Formula  Space group  Case  Method  Remark  Result
La2AlSi  P21/m, no. 11  -  DFT (PBEsol)  -  density of states N(E) averaged over approximately E_F ± 0.2 eV 0.906 states/eV per atom
ordered Hf0.5Ti0.5Ni2  F-43m, no. 216  Co substitutional on Ni, site fraction 1/16  DFT (r2SCAN)  -  density of states N(E) averaged over approximately E_F ± 0.4 eV 0.983 states/eV per atom
ZnPbTi4N2  P-6m2  -  vdW-DF3-opt2  -  density of states N(E) averaged over approximately E_F ± 0.4 eV 0.589 states/eV per atom
Nb4FeP  P4/mcc, no. 124  Ta substitutional on Nb, site fraction 1/16  r2SCAN+SOC  -  density of states N(E) averaged over approximately E_F ± 0.4 eV 0.871 states/eV per atom
Mn3Co3Si2  R3m  (11-20) surface, 5.9 Å film  DFT (r2SCAN)  -  average nearest-neighbor distance 2.376 angstrom; distance between the top and bottom atomic planes of the slab 4.701 angstrom; min. internuclear distance 2.325 angstrom
Cs2GeF2BrCl3  Fmm2, no. 42  -  DFT (PBEsol)  doubtful: the cell and its end members may not have kept one structure  energy relative to the composition-weighted average of Cs2GeF2Cl4 and Cs2GeF2Br4 in their I4/mmm forms 2.092 meV per atom
CrPt6Au  P4/mmm, no. 123  -  r2SCAN+rVV10  -  density of states N(E) averaged over approximately E_F ± 0.4 eV 1.047 states/eV per atom; spin polarization ratio near the Fermi energy 26.47 %; maximum site-projected spin moment 2.929 μ_B
CsCo2P2 (101)  I4/mmm, no. 139  slab thickness = 14.1 Å  PBEsol+DMFT  -  largest persistent d-electron local moment in the paramagnet 0.437 μ_B; largest instantaneous d-electron local moment 1.442 μ_B; effective mass enhancement 1.451
RuCoNi2Si8  Fmmm, no. 69  -  hybrid DFT (HSE06)  -  density of states N(E) averaged over approximately E_F ± 0.4 eV 0.214 states/eV per atom
Fe2PtB2  P4/mbm, no. 127  -  DFT (PBEsol)  -  bulk modulus 262 GPa
NaRhF6 (001)  Fm-3m, no. 225  slab thickness = 8.3 Å  SevenNet-l3i5 (machine-learned potential)  -  surface energy γ 0.09 J/m²
Y5Ni2Bi  Fmmm  -  DFT (r2SCAN)  -  cell parameter a 10.92 angstrom; cell length b 10.92 angstrom; unit cell dimension c 13.44 angstrom
ZrPd3Ge3Si  Pm, no. 6  neutral antisite Si on the Ge sublattice (next to 4 Ge, 5 Pd and 1 Zr), simulation box of 32 atoms  HSE12  -  density of states N(E) averaged over approximately E_F ± 0.4 eV 0.331 states/eV per atom
HfWC  P31m  Nb substituting for W, 16.7% Nb  LDA (VWN)  -  density of states N(E) averaged over approximately E_F ± 0.4 eV 0.528 states/eV per atom
carbon  R-3m, no. 166  Si on a lattice site (site 1 of 2), site fraction 1/64  GFN1-xTB (tight binding)  -  calculated energy separation between the highest filled and lowest empty states 0.040 eV
AgInSn  F-43m  -  PET-MAD-S 1.6 (machine-learned potential)  -  V/N 24.7 Å^3/atom
Ag2Al7  P-31m, no. 162  -  DFT (LDA)  -  calculated bandgap 0.00 eV
Y6As4PBi  C2/m, no. 12  -  DFT (r2SCAN)  -  V/N 25.5 Å^3/atom
Mg8Pd2Sn3  Cmmm, no. 65  neutral Mg vacancy (7-fold site), 26-atom supercell, referenced to the pure elements  hybrid DFT (HSE06)  doubtful: it includes the strain energy of another functional's geometry  formation energy 1.22 eV
MnGa2S3Te  P1  Ti substituting for Ga (site 1 of 2), 1 in 10  DFT (PBEsol)  -  cell spin magnetic moment 24 μ_B; maximum site-projected spin moment 4.054 μ_B
BaMnP  P4/nmm  As substituting for P, 1 in 8  HISS  doubtful: it relaxed to a cell whose proportions differ from the given one's by over 8%  density of states N(E) averaged over approximately E_F ± 0.4 eV 0.299 states/eV per atom; spin polarization ratio near the Fermi energy -33.98 %; cell spin magnetic moment 32.49 μ_B; maximum site-projected spin moment 4.418 μ_B
LuFe2  P63/mmc, no. 194  neutral Lu vacancy, in the iron-rich limit, using a cell of 36 atoms  PET-OMat-S (machine-learned potential)  -  formation energy 2.04 eV
A15 V3Ni  -  -  r2SCAN+rVV10  -  V/N 12.4 Å^3/atom
Pd3Au3Ag3In5Sn  R3, no. 146  -  r2SCAN+SOC  doubtful: it includes the strain energy of another functional's geometry  energy relative to the composition-weighted average of PdAuAgSn2 and PdAuAgIn2 in their P3m1 forms -10.43 meV per atom